Computed values

## α-quartz silicon(IV) oxide (#154), defect pair of the oxygen vacancy and a hafnium substitutional on silicon (V_O–Hf_Si), μ_tot(q = +2) = 0 μB, μ_tot(q = +1) = 1 μB, q = +2 in a metastable atomic configuration
HISS results
remark: one charge is never the lowest (negative U)
mass-weighted displacement ΔQ between the charge states (+2/+1): 11.55 amu^½ Å
largest displacement of an atom between the charge states (+2/+1): 1.19 Å

## (001)-oriented monoclinic HfO₂ between two (111)-oriented TiN electrodes, Ti atom (bonded to 3 O at 2.02 to 2.33 Å and 3 N at 2.07 to 2.10 Å; in the electrode's outer plane) in a stack
PBEsol ΔSCF on r2SCAN geometries results
remark: atoms' shifts narrowly missed their lab check; one small model of the interface
core-level Ti 2p3/2 binding energy (from the Fermi level, calibrated to one measured line): 455.50 eV
core-level Ti 2p binding-energy shift (relative to the mean line inside the electrode): -0.14 eV
initial-state part of the Ti 2p shift (relative to the mean line inside the electrode): 0.03 eV
final-state (screening) part of the Ti 2p shift (relative to the mean line inside the electrode): -0.17 eV

## gaseous HBr, name: hydrogen bromide
ωB97M-V//ωB97X-D3(BJ) results
vertical ionization energy: 11.49 eV

## e + SiF₂(NCO) → NCO + SiF₂+ + 2e (dissociative ionization, gas phase)
r2SCAN-D4//ωB97X-D3(BJ) results
remark: not checked against measurements
thermochemical threshold energy at 0 K: 13.68 eV

## gas-phase dissociative electron attachment e⁻ + GaMe2Ph → GaMe2⁻ + Ph
r2SCAN-D4//ωB97X-D3(BJ) results
remark: not checked against measurements
thermochemical threshold energy at 0 K: 2.57 eV

## isolated Ar⁰–Y⁰ atom pair, lowest-lying state found, measured from the free-atom dissociation limit
scalar-relativistic ωB97M-V results
remark: not checked against measurements
interaction energy (2 Å apart): 3.949 eV
interaction energy (2.2 Å apart): 1.959 eV
interaction energy (2.4 Å apart): 0.988 eV
interaction energy (2.6 Å apart): 0.534 eV
interaction energy (2.8 Å apart): 0.315 eV
interaction energy (3 Å apart): 0.197 eV

## molybdenum (Mo) (#229), S–vacancy complex, S coordination: 13 Mo, incl. E_f(vacancy), S source: S₂ gas
RPBE on rescaled r2SCAN geometries results
remark: not checked against measurements
solution energy (without zero-point energy): 0.89 eV
solution energy (with zero-point energy from r2SCAN): 0.90 eV

## monoclinic hafnium(IV) oxide, carbon substitutional on oxygen (C_O), Wyckoff position 4e, coordinated by 3 Hf and 1 O at 2.19 Å on average, chemical potentials chosen to minimize the formation energy, μ_C = 0 eV and μ_O = -4.62 eV referenced to the elements
r2SCAN with HSE06 band edges results
remark: not checked against measurements
formation energy with Fermi level at valence band top (charge +3): -3.71 eV
formation energy with Fermi level at valence band top (charge +1): 1.72 eV
formation energy with Fermi level at valence band top (charge 0): 4.60 eV
formation energy with Fermi level at valence band top (charge -1): 7.74 eV
formation energy with Fermi level at valence band top (charge -2): 11.30 eV

## Pd₂PbBi (#36), r²SCAN geometry, b < a < c setting
LAK results
mean Fermi velocity: 6.40 ×10⁵ m/s

## Ru(0001) with a quarter monolayer of atomic oxygen adsorbed at hcp hollows in a (2×2) arrangement, C atom (bonded to H and 2 C) of intact adsorbed hexafluoroacetylacetone (enol), surface concentration Γ = 0.99 nm⁻²
r2SCAN ΔSCF on r2SCAN+rVV10 geometries results
remark: not checked against measurements
core-level C 1s binding-energy shift (relative to C bonded to H and 2 C in gaseous Hhfac, after adding the adsorbate-free surface's work function): -2.46 eV
initial-state part of the C 1s shift (relative to C bonded to H and 2 C in gaseous Hhfac, after adding the adsorbate-free surface's work function): 0.16 eV
final-state (screening) part of the C 1s shift (relative to C bonded to H and 2 C in gaseous Hhfac, after adding the adsorbate-free surface's work function): -2.62 eV

## NaCl-type AlN with Sc substituting 25% of the cations, relaxed lattice parameters and positions (zero stress), one Al₃₆Sc₁₂N₄₈ SQS, no configurational averaging
r2SCAN meta-GGA results
remark: the same calculation in r2SCAN+rVV10 missed its lab check
energy relative to the wurtzite phase: 168.0 meV per formula unit

## copper (Cu) (#225), S atom adsorption on the (111) surface, step-bound S* with 1 Cu_edge, 1 Cu_terrace and 2 Cu_foot as bonded neighbors, 1 S* per 7.6 Å of close-packed B step (triangular microfacet), unreconstructed vicinal (332), 11.7 Å terraces
GGA-PBEsol results
remark: not checked against measurements; on a coarse k-mesh; may be a saddle
energy above its best site at the step: 0.42 eV

## indium gallium zinc oxide (InGaZnO₄) (#10), zinc vacancy (V_Zn), ordered cations, spin moment of 1 μB in the -1 charge state and 0 μB in the -2 charge state
HSE06 hybrid DFT results
remark: one charge is never the lowest (negative U); such values missed their lab check
emission width at 0 K (electron capture at charge -1): 0.51 eV

## vacancy on an O site in a stack of (010)-oriented monoclinic HfO₂ between Mo(110) electrodes, enriched by 5.6 O atoms per square nanometre, interface 2, m-HfO₂ side, 6.9 Å from the electrode's surface plane, site bonded to 4 Hf, 9.4×10¹³ /cm²
HSE06 hybrid DFT results
remark: one site in one model; not checked against measurements
formation energy at the electrode's Fermi level (against O2 molecules): 6.46 eV
scavenging energy to move this site's O into the electrode (negative if favourable) (between the electrode's inner atoms): 5.96 eV
energy to move this site's O to the nearer interface (negative if favourable): 2.70 eV

## wurtzite gallium mononitride, phosphorus substitutional on nitrogen (P_N), charge +1, spin 1/2, about C1 symmetry, nucleus: Ga with 3 N at 1.92 to 1.93 Å and 1 P at 2.23 Å, 2.23 Å from the atom with the most spin
DD-PBE0 on HSE06 geometries results
remark: the isotropic part lacks core polarization
isotropic ⁶⁹Ga hyperfine coupling a: -49.1 MHz
axial ⁶⁹Ga hyperfine coupling b (A∥ = a + 2b): 1.32 MHz

## zincblende indium monoarsenide (#216), copper interstitial (Cuᵢ), charge +1, defect conc. 1E20 cm-3, w/o free-carrier scattering
r2SCAN + T-matrix and Boltzmann transport results
remark: this method missed its lab check on dopants that give free carriers; the defect's scattering is probably a little low; the host's gap nearly or wholly closes in this functional
mean phonon-defect scattering rate (0.5 THz): 0.054 ns⁻¹
mean phonon-defect scattering rate (1 THz): 3.3 ns⁻¹
mean phonon-defect scattering rate (1.5 THz): 43 ns⁻¹
mean phonon-defect scattering rate (2 THz): 45 ns⁻¹

## interstitial O₂ in a-InGaZnO with In:Ga:Zn = 3:1:1, Fermi level at the bottom of the conduction band, with O₂ gas as the reference state
DD-PBE0 results
remark: a learned potential made the glass; not checked against measurements, and a related check on crystals missed; without dispersion
standard deviation over sites beside voids of the formation energy (charge 0): 0.30 eV
standard deviation over sites beside voids of the formation energy (charge -1): 0.35 eV
standard deviation over sites beside voids of the formation energy (charge -2): 0.32 eV

## Lu₅NiPb₃ (#193), relaxed using the r2SCAN functional
r2SCAN + Boltzmann transport with a constant relaxation time results
remark: this method missed its lab check on Hall coefficients for a constant mean free path
ordinary weak-field Hall coefficient at 295 K (negative if electron-like) (field along a): -4.19 ×10⁻¹⁰ m³/C
ordinary weak-field Hall coefficient at 295 K (negative if electron-like) (field along c): -1.74 ×10⁻¹⁰ m³/C
ordinary weak-field Hall coefficient at 295 K (negative if electron-like) (averaged over directions): -3.37 ×10⁻¹⁰ m³/C

## the reaction CH2CCCHCHC* → CHCCCHCHC* + H* on Ni/Si-terminated NiSi(111)
r2SCAN+rVV10//rev-vdW-DF2 results
remark: the same calculation in rev-vdW-DF2 missed its lab check
activation barrier from the adsorbed reactant: 1.50 eV

## interstitial O near the interface of amorphous HfO2 on amorphous SiO2, 0.7 Å into the amorphous SiO2 from interface 2, bonded to 1 Hf + 1 Si at charge 0, bonded to 2 Hf + 1 Si at charge -2
r2SCAN meta-GGA results
remark: one site in one model; a metastable level in HSE06; its depth differs with its charge; the same calculation in HSE06 missed its lab check
transition level above valence band of amorphous HfO2 (-1/-2): 0.93 eV

## gaseous Zn2(C6H12NS2)4 (C6H12NS2 has SMILES CCN(C(=S)[S-])C(C)C), from the crystal with space group P21/c, 2 formula units per primitive cell
rev-vdW-DF2 results
dipole moment: 0.31 D
lowest harmonic wavenumber: 9 cm-1
mean Zn-S bond length: 2.481 Å

## otherwise H-passivated Si(001)-2×1 surface with rebonded SB steps, reaction PH2C(CH3)3(g) → PHC(CH3)3* + H* (dissociative adsorption) at two neighbouring rebonded atoms at a step's foot (bare Si and bare Si), slab model with a 4.73 nm² lateral cell
HSE06-D3(BJ)//r2SCAN+rVV10 results
remark: r2SCAN+rVV10 missed its lab check on barriers
activation barrier (from the adsorbed state): 0.23 eV
transition-state energy (relative to the separated reactants): -1.63 eV
reverse barrier: 1.34 eV

## Yb-doped zinc-blende GaN (4.17% of cations replaced), relaxed lattice parameters and positions (zero stress), one Ga₄₆Yb₂N₄₈ SQS, no configurational averaging
HSE06 on r2SCAN+rVV10 geometries results
remark: this method missed its lab check; 4f levels left out
calculated band gap (counting any defect levels): 3.09 eV

## Ge–H cleavage of Ge(GeH₃)₂(OH)-H by HF₂⁻ (germanium cluster model, aqueous), 3 additional explicit waters, etchant concentration 1 mol/L, direct mechanism with no adduct formation, alternative to the lowest-energy path located
PBE0-D3(BJ)/SMD//B3LYP-D4 results
remark: this method missed its lab check; ωB97M-V's barriers for Ge and SiGe are far above those from measured etch rates
Gibbs energy barrier at 25 °C (largest rise from the reactants or any minimum reached first): 119.8 kJ/mol